rSCAN gives ReSTe (R3m) (at p = 2 GPa) a D(E) averaged from about 0.2 eV below to about 0.2 eV above EF of 0.694 states/eV per atom and an average band velocity magnitude at EF of 3.485 10⁵ m/s. PBEsol gives Li2CuTi (P4/mmm) (at 16 GPa) (remark: doubtful) a D(E) averaged from about 0.2 eV below to about 0.2 eV above EF of 1.140 states/eV per atom, an average band velocity magnitude at EF of 2.545 10⁵ m/s, a spin polarisation in the vicinity of the Fermi level of 14.37 % and a maximum atom-resolved spin moment of 0.175 μB.